La₂O₃ with an amorphous structure, reaction La-O + NH3 → La-NH2 + H-O of one molecule with one La-O bond, attack at the La of one LaO7 unit, on a typical 2.46 Å bond whose leaving O is shared by 4 La at 104°, 106° and 135° to it by r2SCAN+rVV10 (remark: a learned potential made the glass; other bonds change too; includes a lasting rearrangement of the glass) → change in zero-point energy on forming the prereaction complex from the gas-phase molecule and the empty glass 0.09 eV
InGaZnO₄ with an amorphous structure, reaction In-O + NH3 → In-NH2 + H-O of one molecule with one In-O bond, for one 2.12 Å bond chosen for a low-energy transition state, attacked In bonded to 6 O, leaving O bonded to 1 Zn and 2 In at 116° and 138° to that bond by r2SCAN+rVV10 (remark: a learned potential made the glass; other bonds change too) → change in zero-point energy on forming the prereaction complex from the gas-phase molecule and the empty glass 0.16 eV, change in zero-point energy from the isolated gas molecule and empty glass to the transition state 0.04 eV, ZPE correction to ΔE_rxn (relative to the separated gas molecule and glass) 0.13 eV
amorphous GeSe2, reaction Ge-Se + H2S → Ge-SH + H-Se of one molecule with one Ge-Se bond, at one 2.4 Å bond picked for a low transition state, with the attacked Ge bonded to 4 Se, and the leaving Se to 2 Ge at an angle of 81° to the bond by r2SCAN+rVV10 (remark: a learned potential made the glass) → change in zero-point energy on forming the prereaction complex from the gas-phase molecule and the empty glass 0.05 eV, change in zero-point energy from the isolated gas molecule and empty glass to the transition state 0.00 eV, ZPE correction to ΔE_rxn (relative to the separated gas molecule and glass) 0.03 eV
hydrogenated amorphous silicon carbonitride (SiCN:H) with 21% H (modelled as Si46N32C26H28), reaction Si-H + H2 → Si-H + H2 of one molecule with one Si-H bond, at one 1.49 Å bond picked for a low transition state, with the attacked Si bonded to 1 H, 1 N and 2 C, and the leaving H to 1 Si by r2SCAN+rVV10 (remark: the glass is a bond-switching model; this glass's gap and easiest reactions may be those of defects) → change in zero-point energy on forming the prereaction complex from the gas-phase molecule and the empty glass 0.04 eV
WO₃ with an amorphous structure, reaction W-O + NH3 → W-NH2 + H-O of one molecule with one W-O bond, one representative site, d(W–O) = 1.93 Å, ∠W–O–W = 109°, attacked W bound to 6 O, leaving O to 2 W by r2SCAN+rVV10 (remark: a learned potential made the glass; its cells are open ones, with large voids) → change in zero-point energy on forming the prereaction complex from the gas-phase molecule and the empty glass 0.16 eV
amorphous silicon oxycarbide with 9% C and no H (modelled as Si42C10O64), reaction Si-C + CH3OH → Si-OCH3 + H-C of one molecule with one Si-C bond, at one 1.94 Å bond picked for a low transition state, with the attacked Si bonded to 3 O and 1 C, and the leaving C to 4 Si at angles of 106°, 110° and 114° to the bond by r2SCAN+rVV10 (remark: the glass is a bond-switching model) → change in zero-point energy on forming the prereaction complex from the gas-phase molecule and the empty glass 0.07 eV, change in zero-point energy from the isolated gas molecule and empty glass to the transition state 0.07 eV, ZPE correction to ΔE_rxn (relative to the separated gas molecule and glass) 0.09 eV
organosilicate glass (SiCOH) in porous form (methyl:Si = 2:3, cell formula Si₂₇C₁₈O₄₅H₅₄), reaction Si-O + CH3OH → Si-OCH3 + H-O of one molecule with one Si-O bond, for cleavage of one 1.61 Å bond selected for a low transition-state energy, where the attacked Si has 4 O neighbors and the departing O has 2 Si neighbors, with an Si–O–Si angle of 148° by r2SCAN+rVV10 (remark: the glass is a bond-switching model) → change in zero-point energy on forming the prereaction complex from the gas-phase molecule and the empty glass 0.05 eV, change in zero-point energy from the isolated gas molecule and empty glass to the transition state -0.04 eV, ZPE correction to ΔE_rxn (relative to the separated gas molecule and glass) 0.06 eV
amorphous Si4O5N2, reaction Si-O + HBr → Si-Br + H-O of one molecule with one Si-O bond, at one 1.62 Å bond picked for a low transition state, with the attacked Si bonded to 2 O and 2 N, and the leaving O to 2 Si at an angle of 132° to the bond by r2SCAN+rVV10 (remark: a learned potential made the glass) → change in zero-point energy on forming the prereaction complex from the gas-phase molecule and the empty glass 0.04 eV
amorphous SiOCN network in which 11% of the atoms are hydrogen (simulation cell Si₄₀O₄₀N₁₈C₁₀H₁₄), reaction Si-N + HBr → Si-Br + H-N of one molecule with one Si-N bond, one representative 1.73 Å bond, attacked Si coordinated by 3 O and 1 N, leaving N by 3 Si at 115° and 122° to that bond by r2SCAN+rVV10 (remark: the glass is a bond-switching model) → change in zero-point energy on forming the prereaction complex from the gas-phase molecule and the empty glass 0.05 eV, ZPE correction to ΔE_rxn (relative to the separated gas molecule and glass) 0.16 eV
La₂Si₂O₇ with an amorphous structure, reaction Si-O + NH3 → Si-NH2 + H-O of one molecule with one Si-O bond, reaction at Si in 4-fold O coordination, cleaving a representative 1.61 Å bond to O that is linked to 1 Si and 2 La at 95° and 139° to the cleaved bond by r2SCAN+rVV10 (remark: a learned potential made the glass; other bonds change too) → change in zero-point energy on forming the prereaction complex from the gas-phase molecule and the empty glass 0.16 eV
MgAl₂O₄ with an amorphous structure, reaction Mg-O + HF → Mg-F + H-O of one molecule with one Mg-O bond, for one 1.96 Å bond chosen for a low-energy transition state, attacked Mg bonded to 5 O, leaving O bonded to 2 Al and 1 Mg at 109° and 133° to that bond by r2SCAN+rVV10 (remark: a learned potential made the glass; other bonds change too) → change in zero-point energy on forming the prereaction complex from the gas-phase molecule and the empty glass 0.06 eV
amorphous GeS2, reaction S-S + HCl → S-Cl + H-S of one molecule with one S-S bond, at one 2.06 Å bond picked as typical, with the attacked S bonded to 1 S and 1 Ge, and the leaving S to 1 S and 1 Ge at an angle of 95° to the bond by r2SCAN+rVV10 (remark: a learned potential made the glass) → change in zero-point energy on forming the prereaction complex from the gas-phase molecule and the empty glass 0.04 eV, ZPE correction to ΔE_rxn (relative to the separated gas molecule and glass) 0.05 eV